First-principles data

* NbW₃ in Cmcm: r2SCAN-L average DOS within approximately ±0.2 eV of the Fermi level 0.346 states/eV per atom
* NaLiV2S4 in P-3m1: GGA-PBEsol mh* (harmonic average over directions) 1.064 m₀, VRH shear modulus G 58.50 GPa, Hill-averaged Young's modulus 142.8 GPa, second-order elastic constant C11 181.1 GPa, second-order elastic constant C12 49.96 GPa